Computed values

When GaCuZr (space group Pnma) is calculated with PET-OMat-S (machine-learned potential), the enthalpy of formation is -0.46 eV per atom.